1. 4H-SiC (space group P63mc), In on C's site, 4H polytype, hexagonal (h) C site, charge +1, 2 unpaired electrons: HSE06 (partly with r2SCAN force constants) + T-matrix (remark: not checked against measurements; the defect's scattering is probably a little low; a charged defect's resonance can depend on the cell's size; leaves out scattering by the defect's spin or reorientation; from a small supercell, whose images affect the defect strongly) lowest phonon resonance frequency (sharp or broad resonance) in the scattering phase shifts 3.0 THz
2. ZnInGaO4 (space group R3m), Mn_In, ordered configuration, +1 charge state, 3 unpaired spins: HSE06 (partly with r2SCAN force constants) + T-matrix (remark: not checked against measurements; the defect's scattering is probably a little low; a charged defect's resonance can depend on the cell's size; leaves out scattering by the defect's spin or reorientation; the change in the bonds probably reaches beyond the atoms calculated; the real, disordered material conducts heat much less well) lowest phonon resonance frequency (sharp or broad resonance) in the scattering phase shifts 2.6 THz
3. MgO (space group Fm-3m), Cr_Mg, charge-neutral, N↑ − N↓ = 4: PBEsol (partly with r2SCAN force constants) + T-matrix (remark: not checked against measurements; leaves out scattering by the defect's spin or reorientation; sensitive to a small gap between the defect's levels) lowest phonon resonance frequency (sharp or broad resonance) in the scattering phase shifts 6.1 THz